We ran PBE+D3 on a neutral O_{i} center in trigonal In3GaSe4 (space group P3m1, #156) (32-atom host supercell, chemical potentials taken from the elemental phases) (remark: doubtful: it includes the strain energy of another functional's geometry) and found that its formation energy E_f is -0.43 eV.